compound & system & method & remark & highest harmonic vibrational frequency of the defect atoms (host fixed) [cm^-1] & Bader charge of that F [e] \\
\hline
F_O in low-density a-InGaZnO₄ (4.75 g/cm³) & charge -1, as a fluoride ion, with two electrons trapped near it, with F bonded to Ga at 1.89 Å, In at 2.24 Å & r²SCAN & a learned potential made the glass & 427 & -0.80 \\